Computed values

Calculations on tetragonal (P42/nmc) Hf0.25Zr0.75O2 with Ca on 3.12% of the cation sites and compensating vacancies on 1.56% of the O sites (stress-free, one quasi-random Zr24Hf7CaO63 cell) with r2SCAN+rVV10 yield an effective coordination of Ca atoms of 6.7, an average length of bonds to Ca of 2.322 Å, an effective coordination of Zr atoms of 6.7, an average length of bonds to Zr of 2.155 Å, an effective coordination of Hf atoms of 6.6 and an average length of bonds to Hf of 2.136 Å. With r2SCAN+rVV10, we obtain for Ca-doped monoclinic HfO₂ (P21/c) with Ca on 3.12% of cation sites and charge-compensating vacancies on 1.56% of O sites (polar-phase (001) in-plane lattice, ε∥ = -1%, this phase in its lowest-energy epitaxial orientation, single quasirandom Hf₃₁CaO₆₃ supercell) an effective coordination of Ca atoms of 5.8, an average length of bonds to Ca of 2.254 Å, an effective coordination of Hf atoms of 6.6, an average length of bonds to Hf of 2.113 Å, an effective coordination of O atoms of 3.4 and an average length of bonds to O of 2.116 Å. Calculations on antipolar orthorhombic (Pbca) Hf0.5Zr0.5O2 with Ca on 3.12% of the cation sites and compensating vacancies on 1.56% of the O sites (clamped to the polar phase's (111) plane at +2% biaxial strain, in its own lowest orientation, one quasi-random Zr16Hf15CaO63 cell) with r2SCAN+rVV10 yield an effective coordination of Ca atoms of 6.1, an average length of bonds to Ca of 2.337 Å, an effective coordination of Hf atoms of 6.7, an average length of bonds to Hf of 2.142 Å, an effective coordination of Zr atoms of 6.7 and an average length of bonds to Zr of 2.160 Å. With r2SCAN+rVV10, we obtain for monoclinic (P21/c) HfO2 with Ca on 3.12% of the cation sites, compensating vacancies on 1.56% of the O sites and uncompensated vacancies on 1.56% of the O sites (stress-free, one quasi-random Hf31CaO62 cell) an effective coordination of Ca atoms of 5.9, an average length of bonds to Ca of 2.265 Å, an effective coordination of Hf atoms of 6.5, an average length of bonds to Hf of 2.122 Å, an effective coordination of O atoms of 3.4 and an average length of bonds to O of 2.125 Å. Calculations on calcium and molybdenum co-doped ZrO₂, monoclinic P21/c polymorph, 3.12% and 3.12% of cation sites respectively (fully relaxed, single Zr₃₀CaMoO₆₄ SQS) with r2SCAN+rVV10 yield an effective coordination of Ca atoms of 6.8, an average length of bonds to Ca of 2.291 Å, an effective coordination of Zr atoms of 6.7, an average length of bonds to Zr of 2.140 Å, an effective coordination of Mo atoms of 5.9 and an average length of bonds to Mo of 1.958 Å. Calculations on Ca-doped BaZrO₃ perovskite (1 Ca replacing Ba per 8 f.u.) (stress-free, space group Pm) with r2SCAN+rVV10 (remark: not checked against measurements) yield a Ca-site ECoN of 6.1, a maximum atomic displacement of Ca relative to its ideal position of 0.52 Å, a mean Zr–X distance (X = bonded atom) of 2.099 Å, a shortest Zr–ligand distance of 2.070 Å, a Zr-site ECoN of 6 and a maximum atomic displacement of Zr relative to its ideal position of 0.06 Å. With r2SCAN+rVV10, we obtain for Ca-doped SrTiO₃ perovskite (4 Ca replacing Sr per 8 f.u.) (one quasi-random cell, (110) film at 0% biaxial strain, space group Pm) (remark: not checked against measurements; for one orientation of the dopants) a Ca-site ECoN of 8.2, a maximum atomic displacement of Ca relative to its ideal position of 0.47 Å, a mean Ti–X distance (X = bonded atom) of 1.940 Å, a shortest Ti–ligand distance of 1.823 Å, a Ti-site ECoN of 5.6 and a maximum atomic displacement of Ti relative to its ideal position of 0.18 Å. With r2SCAN+rVV10, we obtain for Ca-doped monoclinic ZrO₂ (P21/c) with Ca on 3.12% of cation sites and charge-compensating vacancies on 1.56% of O sites (polar-phase (001) in-plane lattice, ε∥ = +2%, this phase in its lowest-energy epitaxial orientation, single quasirandom Zr₃₁CaO₆₃ supercell) an effective coordination of Ca atoms of 5.9, an average length of bonds to Ca of 2.272 Å, an effective coordination of Zr atoms of 6.6, an average length of bonds to Zr of 2.137 Å, an effective coordination of O atoms of 3.4 and an average length of bonds to O of 2.142 Å. Calculations on perovskite CaTiO3 with 2 La for Ca and 2 Sc for Ti in 8 formula units (one quasi-random cell, stress-free, space group P1) with r2SCAN+rVV10 (remark: not checked against measurements) yield a Ca-site ECoN of 7.2, a maximum atomic displacement of Ca relative to its ideal position of 0.29 Å, a mean Ti–X distance (X = bonded atom) of 1.954 Å, a shortest Ti–ligand distance of 1.865 Å, a Ti-site ECoN of 5.7 and a maximum atomic displacement of Ti relative to its ideal position of 0.12 Å. Calculations on Hf₀.₅Zr₀.₅O₂ (polar orthorhombic Pca2₁) doped with Ca on 6.25% of the cation sublattice and charge-balanced by vacancies on 3.12% of O sites ((111) film, in-plane biaxial strain -2%, a single quasi-random Hf₁₅Zr₁₅Ca₂O₆₂ configuration) with r2SCAN+rVV10 yield an effective coordination of Ca atoms of 6.0, an average length of bonds to Ca of 2.292 Å, an effective coordination of Hf atoms of 6.6, an average length of bonds to Hf of 2.111 Å, an effective coordination of Zr atoms of 6.5 and an average length of bonds to Zr of 2.126 Å. With r2SCAN+rVV10, we obtain for Ca+W co-substituted Hf₀.₅Zr₀.₅O₂ with the tetragonal P42/nmc structure (cation-site fractions: 6.25% Ca, 6.25% W) (fully relaxed, single Hf₁₄Zr₁₄Ca₂W₂O₆₄ SQS) (remark: the tetragonal cell is distorted, and is tetragonal only on average) an effective coordination of Ca atoms of 7.5, an average length of bonds to Ca of 2.354 Å, an effective coordination of Hf atoms of 6.4, an average length of bonds to Hf of 2.128 Å, an effective coordination of Zr atoms of 6.5 and an average length of bonds to Zr of 2.145 Å. Calculations on monoclinic (P21/c) HfO2 with Ca on 9.38% of the cation sites and compensating vacancies on 4.69% of the O sites (stress-free, one quasi-random Hf29Ca3O61 cell) with r2SCAN+rVV10 yield an effective coordination of Ca atoms of 6.3, an average length of bonds to Ca of 2.338 Å, an effective coordination of Hf atoms of 6.4, an average length of bonds to Hf of 2.112 Å, an effective coordination of O atoms of 3.3 and an average length of bonds to O of 2.121 Å. With r2SCAN+rVV10, we obtain for wurtzite Al₀.₇₅Sc₀.₂₅N alloyed with Ca and Zr at 4.17% and 4.17% of the cation sites, respectively (fully relaxed, single Al₃₂Sc₁₂Zr₂Ca₂N₄₈ SQS) an effective coordination of Ca atoms of 4.1, an average length of bonds to Ca of 2.261 Å, an effective coordination of N atoms of 3.7 and an average length of bonds to N of 1.947 Å. Calculations on a SrTiO₃–CaTiO₃ perovskite superlattice with (110) orientation (fully relaxed P42mc cell, repeat of 1 + 1 cation layers) with r2SCAN+rVV10 (remark: not checked against measurements) yield a Ca-site ECoN of 7.6, a maximum atomic displacement of Ca relative to its ideal position of 0.45 Å, a mean Ti–X distance (X = bonded atom) of 1.942 Å, a shortest Ti–ligand distance of 1.839 Å, a Ti-site ECoN of 5.6 and a maximum atomic displacement of Ti relative to its ideal position of 0.15 Å. Calculations on calcium and molybdenum co-doped HfO₂, monoclinic P21/c polymorph, 6.25% and 6.25% of cation sites respectively (fully relaxed, single Hf₂₈Ca₂Mo₂O₆₄ SQS) with r2SCAN+rVV10 yield an effective coordination of Ca atoms of 6.6, an average length of bonds to Ca of 2.277 Å, an effective coordination of Hf atoms of 6.6, an average length of bonds to Hf of 2.123 Å, an effective coordination of Mo atoms of 6.1 and an average length of bonds to Mo of 1.962 Å. With r2SCAN+rVV10, we obtain for the monoclinic P21/c phase of Hf₀.₅Zr₀.₅O₂ with 3.12 cat.% Ca, a compensating O-vacancy site fraction of 1.56% and an uncompensated one of 1.56% (fully relaxed, single Zr₁₆Hf₁₅CaO₆₂ SQS) an effective coordination of Ca atoms of 5.9, an average length of bonds to Ca of 2.272 Å, an effective coordination of Hf atoms of 6.5, an average length of bonds to Hf of 2.121 Å, an effective coordination of Zr atoms of 6.5 and an average length of bonds to Zr of 2.138 Å. Calculations on a rocksalt-structured MgO/CaO superlattice with (111) interfaces (fully relaxed R-3m cell, repeat of 1 + 1 cation layers) with r2SCAN+rVV10 (remark: not checked against measurements) yield a Ca-site ECoN of 6, a maximum atomic displacement of Ca relative to its ideal position of 0.00 Å and a maximum atomic displacement of O relative to its ideal position of 0.13 Å. With r2SCAN+rVV10, we obtain for wurtzite Al₀.₆₇Sc₀.₃₃N alloyed with Ca and Hf at 8.33% and 8.33% of the cation sites, respectively (fully relaxed, single Al₂₄Sc₁₆Hf₄Ca₄N₄₈ SQS) an effective coordination of Ca atoms of 4.1, an average length of bonds to Ca of 2.283 Å, an effective coordination of N atoms of 3.6 and an average length of bonds to N of 1.982 Å. With r2SCAN+rVV10, we obtain for perovskite SrTiO3 with 4 Ca for Sr in 8 formula units (one quasi-random cell, (001) film clamped to the lattice of SrMoO3, space group Pm) (remark: not checked against measurements; for one orientation of the dopants) a Ca-site ECoN of 7.9, a maximum atomic displacement of Ca relative to its ideal position of 0.57 Å, a mean Ti–X distance (X = bonded atom) of 1.926 Å, a shortest Ti–ligand distance of 1.806 Å, a Ti-site ECoN of 5.1 and a maximum atomic displacement of Ti relative to its ideal position of 0.26 Å. Calculations on an anatase cell of 8 TiO₂ units with calcium replacing 1 of the titanium atoms and 2 H in the interstices (energetically preferred among sampled configurations, mechanically free, P1 structure) with r2SCAN+rVV10 (remark: not checked against measurements) yield a Ca-site ECoN of 5.8, a maximum atomic displacement of Ca relative to its ideal position of 0.08 Å, a maximum atomic displacement of O relative to its ideal position of 0.91 Å, a mean H–X distance (X = bonded atom) of 0.976 Å, a shortest H–ligand distance of 0.972 Å and a H-site ECoN of 1. With r2SCAN+rVV10, we obtain for monoclinic (P21/c) HfO2 with Ca on 6.25% of the cation sites and compensating vacancies on 3.12% of the O sites (clamped to the polar phase's (001) plane at 0% biaxial strain, in its own lowest orientation, one quasi-random Hf30Ca2O62 cell) an effective coordination of Ca atoms of 5.8, an average length of bonds to Ca of 2.261 Å, an effective coordination of Hf atoms of 6.5, an average length of bonds to Hf of 2.119 Å, an effective coordination of O atoms of 3.4 and an average length of bonds to O of 2.125 Å.